Computed values

| Formula | Space group | Theory | Remark | Enthalpy of formation [eV atom⁻¹] |
|---|---|---|---|---|
| Ge3MgO4 | I4mm | r2SCAN+rVV10 | - | -1.5 |
| Mg6SSe2Te3 | Pm | LDA | - | -1.1 |
| AsGe5Nb3 | C2 | LDA | - | -0.4 |
| CdIn2O6Zn2 | R3m | HSE06 | - | -1.4 |
| Ba2FLuO3 | P4/nmm | r2SCAN+D3(BJ)-ATM | doubtful: it includes the strain energy of another functional's geometry | -3.5 |
| Al3Ga5P8 | R3m | LDA | doubtful: it includes the strain energy of another functional's geometry | -0.5 |
| Ge2LaO10Sc2Y | C2 | LDA | - | -3.2 |
| CsI6In2La | R3 | rev-vdW-DF2 | doubtful: it includes the strain energy of another functional's geometry | -1.4 |
| Br2CsIn | R-3m | LDA | - | -1.5 |
| Cu4GeS6Sn | Cm | optPBE-vdW | - | -0.4 |
| Au2Mg3Sc3 | P-62m | PET-OMat-S (machine-learned potential) | - | -0.5 |
| NbRu3 | Pmm2 | SevenNet-0 (machine-learned potential) | - | -0.1 |
| FeNbO6PbSr | F-43m | WC | not the ground state; doubtful: it includes the strain energy of another functional's geometry | -2.1 |
| CdMgO2 | Pmmn | LDA | doubtful: it includes the strain energy of another functional's geometry | -2.1 |
| O4SiSn | Cmmm | LDA | - | -2.5 |
| Al2GaInP4 | Amm2 | LDA | - | -0.5 |
| AuIn2Pd | Fm-3m | LDA | - | -0.3 |
| RbKAu4P2 | I-4 | LDA | - | -0.3 |
| CdCu2In2Se5 | Cm | PBEsol | - | -0.4 |
| O8Re2W | P-3m1 | r2SCAN+rVV10 | doubtful | -1.7 |
| AlSnTe3 | P-31m | SCAN | doubtful: it includes the strain energy of another functional's geometry | -0.2 |
| Lu3S8Sc | P1 | rev-vdW-DF2 | doubtful: it includes the strain energy of another functional's geometry | -1.9 |
| Cd2SeTe3Zn2 | R3m | SCAN | doubtful: it includes the strain energy of another functional's geometry | -0.5 |
| ScHfRuCu | F-43m | LDA | - | -0.4 |